Computed values

Ta3Nb (Cmcm) (+2.25% shear strain between [001] and [100]) was studied in WC, where its density of electronic states g(E) within roughly 0.2 eV on either side of the Fermi level equals 1.349 states/eV per atom.
Cu3Al2Sn (#38) was studied in DFT (r2SCAN), where its density of electronic states g(E) within roughly 0.2 eV on either side of the Fermi level equals 0.338 states/eV per atom.
Within DFT-LDA, SnTe2 (P63/mmc) (remark: doubtful) is found to have a density of electronic states g(E) within roughly 0.2 eV on either side of the Fermi level of 0.462 states/eV per atom.
Within optB88-vdW, PtS2F2 (#12) (under an applied pressure of 3 GPa) is found to have a density of electronic states g(E) within roughly 0.2 eV on either side of the Fermi level of 0.466 states/eV per atom.
Within hybrid DFT (HSE06), BaNbS3 (#221) is found to have a density of electronic states g(E) within roughly 0.2 eV on either side of the Fermi level of 0.234 states/eV per atom.
Within OFR2, VPd2Ge (#139) (remark: not the ground state) is found to have a density of electronic states g(E) within roughly 0.2 eV on either side of the Fermi level of 0.454 states/eV per atom, a ⟨vF⟩ of 3.322 10⁵ m/s, a spin polarization near the Fermi level of 25.94 % and a maximum spin magnetic moment on a single atom of 1.246 Bohr magnetons.
Mg2AgAl (#194) (with the lattice vectors of Mg2CuAl) was studied in DFT (r2SCAN), where its density of electronic states g(E) within roughly 0.2 eV on either side of the Fermi level equals 0.257 states/eV per atom.
LaYFe2CSi2 (Cm) (+2.4% uniaxial strain along [010]) was studied in DFT (PBEsol), where its density of electronic states g(E) within roughly 0.2 eV on either side of the Fermi level equals 0.490 states/eV per atom, its E_strain equals 5.550 meV/atom and its uniaxial stress (+ tensile, − compressive) equals 4.605 GPa.